Calculated properties

Compound; System; Functional; Remark; Fraction of the band's vibrational character from the assigned motion [%]
α-cristobalite SiO2(101) with a single-silanol density of 4.9 nm⁻²; "band of the bend of OH bonded to Si (mixed with the Si-O stretch of OH bonded to Si; the higher in wavenumber of 2 such; one mode per cell) at the reacting site after the step O-H* + HfCl4 → O-HfCl3* + HCl, slab model with a cell area of 1.6 nm²"; r2SCAN+rVV10; the product may have lower forms; 58
pristine β-Ga2O3(010); "band of the rock of CH3 bonded to Si (mixed with the antisymmetric Si-C stretch of CH3 bonded to Si; the 3rd highest in wavenumber of 3 such; 2 modes per cell) at the reacting site after the step SiMe3(NMe2) → SiMe3* + NMe2*, slab model with a cell area of 1.4 nm²"; r2SCAN+rVV10; the product may have lower forms; 76
hydroxylated monoclinic HfO2(-111), with 2.3 terminal OH and 2.3 bridging OH per nm²; "band of the Hf-O stretch of O bonded to three Hf and Mo (mixed with the Hf-O stretch of O bonded to Hf and Mo; Mo-O stretch of O bonded to three Hf and Mo; one mode per cell) at the reacting site before the step O-H* + O-MoO2Cl* → (O)2MoO2* + HCl (earlier: MoO2Cl2 binds at O-H and loses Cl as HCl), 1.3 nm² cell"; r2SCAN+rVV10; "other bonds also changed, which the equation doesn't show; less sure, as it couples to atoms that were held"; 36
clean (0001) surface of cobalt; "band of the symmetric Co-Mo stretch of Mo bonded to Cl, four Co and two O (mixed with the motion of the slab's own bonds; one mode per cell) at the reacting site after the step MoO2Cl2 → MoO2Cl* + Cl*, slab model with a cell area of 0.8 nm²"; r2SCAN+rVV10; "the product may have lower forms; less sure, as it couples to atoms that were held"; 34